Calculated properties

| compound | space group | method | E_f [eV per atom] | experiment |
|---|---|---|---|---|
| TbMg₆ | R3̄m | GGA-PBE | -0.03 | - |
| Sc₂FeCo₃ | R3̄m | GGA-PBE | -0.35 | - |
| LiCu3VTe4 | P-43m | r²SCAN | -0.37 | - |
| Li₂SiN₂ | P2₁2₁2₁ | r²SCAN | -1.06 | - |
| KNaOs₂O₆ | Imma | r²SCAN | -1.39 | - |
| LaRu₃Ga₂ | P6/mmm | r²SCAN | -0.37 | - |
| NpReB4 | Cmmm | r²SCAN | -0.58 | - |
| LiBeN | R3m | r2SCAN+rVV10 | -0.99 | - |
| octaiodotrisilane | C2 | rev-vdW-DF2 | -0.14 | - |
| Li₂FeF₄ | C2/m | r2SCAN+U | -2.80 | - |
| FeCl3 | C2/c | r2SCAN+U+rVV10 | -0.99 | FeCl3 (molysite, R-3): formation enthalpy = -95.8 kcal/mol |
| P₈O₁₅ | R3 | r2SCAN+D4 | -1.84 | - |